With r2SCAN, we obtain for Mg2OsRuO8 (space group P2) (remark: doubtful) an average distance between Ru and its 6 nearest neighbours of 1.953 Å and an average distance between Os and its 6 nearest neighbours of 1.900 Å.
With PBEsol, we obtain for Na₂OsRuF₁₂ (space group No. 5) an average distance between Ru and its 6 nearest neighbours of 1.864 Å and an average distance between Os and its 6 nearest neighbours of 1.883 Å.
With PBEsol, we obtain for FeRu₃P₄ (space group No. 5) an average distance between Ru and its 6 nearest neighbours of 2.399 Å and an average distance between Fe and its 6 nearest neighbours of 2.331 Å.